{"formula": "Ag4InGa4", "sg": "P42/nmc, tetragonal", "xc": "DFT-r2SCAN", "electronic density of states at the Fermi level N(EF) [per eV per atom]": 0.26}
{"formula": "Mg7In2Ga", "sg": "P3m1, trigonal", "xc": "DFT-r2SCAN", "electronic density of states at the Fermi level N(EF) [per eV per atom]": 0.32}
{"formula": "TmAlSi", "sg": "Cmcm, orthorhombic", "xc": "DFT-r2SCAN", "electronic density of states at the Fermi level N(EF) [per eV per atom]": 0.27}
{"formula": "Ca2PtCu3Al4", "sg": "P-4m2, tetragonal", "xc": "DFT-r2SCAN", "electronic density of states at the Fermi level N(EF) [per eV per atom]": 0.44}
{"formula": "ScHf2NbCo8", "sg": "R3m, rhombohedral", "xc": "DFT-r2SCAN", "electronic density of states at the Fermi level N(EF) [per eV per atom]": 0.70}
{"formula": "Sr2LaAu6", "sg": "P6/mmm", "xc": "DFT-r2SCAN", "electronic density of states at the Fermi level N(EF) [per eV per atom]": 0.47}
{"formula": "Ba3ZnIn", "sg": "Cmcm, orthorhombic", "xc": "r2SCAN+rVV10", "electronic density of states at the Fermi level N(EF) [per eV per atom]": 0.62}
{"formula": "Y2PtZn3", "sg": "Pmm2, orthorhombic", "xc": "DFT-r2SCAN", "electronic density of states at the Fermi level N(EF) [per eV per atom]": 0.55}